Compound  Theory  Remark  Minimum energy thermochemically required for the reaction at 0 K [eV]
I⁻ production by DEA to gas-phase SnFI with SnF as the neutral fragment  ωB97M-V//ωB97X-D3(BJ)  not checked against measurements  -0.24